Calculated properties

[DFT-HSE06] LiSr2CuO4 (I4/mmm): calculated energy band gap = 1.99 eV
[DFT-HSE06] NbO2Br (Pnma): calculated energy band gap = 2.72 eV
[DFT-r2SCAN] AlSi38BC38N2 (Pm): calculated energy band gap = 2.30 eV
[r2SCANh] CeRuC2 (Amm2): calculated energy band gap = 0.00 eV
[DFT-PBEsol] BaRh2B2 (Fddd): calculated energy band gap = 0.00 eV
[DFT-r2SCAN] MgCu2-type ZrW2: calculated energy band gap = 0.00 eV; vs measured: band gap 0 eV (a metal, no gap)
[DFT-HSE06] NaLi3I4 (Pm-3m): calculated energy band gap = 5.04 eV
[DFT-HSE06] MgTiN2 (R-3m): calculated energy band gap = 1.28 eV
[DFT-HSE06] LuHSe (P4/nmm): calculated energy band gap = 0.90 eV
[DFT-PBE] NbPt2 (Immm): calculated energy band gap = 0.00 eV
[DFT-r2SCAN] Mg2RhPd (Pmma): calculated energy band gap = 0.00 eV
[DFT-HSE06] BaSbF5 (Pbcm): calculated energy band gap = 6.12 eV
[DFT-HSE06] TlAs4O6Br (P6/mmm): calculated energy band gap = 4.32 eV
[TASK] Li2MgCl4 (Cmmm): calculated energy band gap = 9.08 eV
[DFT-HSE06] HgIn2S4 (P2_1/m): calculated energy band gap = 1.49 eV; vs measured: HgIn2S4 (spinel, Fd-3m): band gap 2.0 eV (300 K, direct, optical)
[DFT-HSE06] NaLaO2 (R-3m): calculated energy band gap = 5.48 eV